a bilayer of α-In2Se3-type Ga2S3 (fourfold side down) on α-In2Se3-type Ga2S3 (fourfold side up) midway between AcBbA BaAcB and AcBbA CbBaC stacking, sites lettered from the bottom, anions in capitals by LDA (remark: not checked against measurements) → energy relative to AcBbA BaAcB stacking 13.71 meV per unit cell, vertical distance between the nearest atomic planes of adjacent layers 3.161 Å
a bilayer of α-In2Se3 (fourfold side down) on α-In2Se3 (fourfold side up) in AcBbA AcCbA stacking, sites lettered from the bottom, anions in capitals by LDA (remark: not checked against measurements) → energy relative to AcBbA BaAcB stacking 80.07 meV per unit cell, vertical distance between the nearest atomic planes of adjacent layers 3.751 Å